Simulation summary

Cu2ZnPbS2Se2 (Fmm2), on the lattice of Cu2ZnGeS2Se2
functional: PBEsol
wavenumber of the lowest-lying optical phonon at the Brillouin zone centre (negative if imaginary): 39.71 cm-1

NiPdZn2As2 (P-4m2), +0.75% uniaxial strain along [100]
functional: r2SCAN
wavenumber of the lowest-lying optical phonon at the Brillouin zone centre (negative if imaginary): 64.48 cm-1

rhombohedral CdHg2Se5Zn2 (R3m)
functional: PBEsol
wavenumber of the lowest-lying optical phonon at the Brillouin zone centre (negative if imaginary): 18.83 cm-1

Y2NiSi (Amm2), on the lattice of Y2IrSi
functional: MACE-MPA-0 (machine-learned potential)
wavenumber of the lowest-lying optical phonon at the Brillouin zone centre (negative if imaginary): 107.7 cm-1

tetragonal SiTi3 (I4/mmm)
functional: PET-OMat-S (machine-learned potential)
wavenumber of the lowest-lying optical phonon at the Brillouin zone centre (negative if imaginary): 156.7 cm-1

monoclinic AsCd2ClI2Mg (Pm), at the lattice parameters of MgZn2AsClI2
functional: PET-MAD-S 1.6 (machine-learned potential)
wavenumber of the lowest-lying optical phonon at the Brillouin zone centre (negative if imaginary): 17.45 cm-1

NaInS2 (P3m1)
functional: SOGGA
wavenumber of the lowest-lying optical phonon at the Brillouin zone centre (negative if imaginary): 90.11 cm-1
⟨ε_∞⟩: 5.525
polarization-averaged long-wavelength refractive index: 2.351

tetragonal AsPRh2Ti2 (P-4m2), at the lattice parameters of Zr2Rh2AsP
functional: r2SCAN
wavenumber of the lowest-lying optical phonon at the Brillouin zone centre (negative if imaginary): 119.1 cm-1